DFT results

We ran r2SCAN on an O atom (bonded to 4 Zn; 3.03 Å from the defect) at an O vacancy holding two H (charge +2; as one H on metal and a hydroxyl; the missing O was bonded to 1 In and 3 Zn; nearest metals Zn at 1.9 Å, Zn at 2.0 Å, Zn at 2.4 Å, In at 2.6 Å and Ga at 3.1 Å) in amorphous In-Ga-Zn oxide (In:Ga:Zn = 1:1:4) (remark: such values missed their lab check; a learned potential made the glass) and found that its C_Q (e²qQ/h) of ¹⁷O is -1.95 MHz and its quadrupole asymmetry parameter η is 0.71.
We ran PBEsol on the band of the antisymmetric Si-C stretch of CH3 bonded to Si (mixed with the rock of CH3 bonded to Si; skeletal bend at Si bonded to two C, N and O; one mode per cell) at the reacting site before the step O-H* + O-SiMe2(NMe2)* → (O)2SiMe2* + HNMe2 (earlier: SiMe2(NMe2)2 binds at O-H and loses NMe2 as HNMe2) on a-SiO₂ (4.1 OH/nm²) (supercell cross-section 1.5 nm²) (remark: not checked against measurements; one small patch, and a learned potential made the glass) and found that its out-of-plane IR intensity per cell is 0.0 km/mol.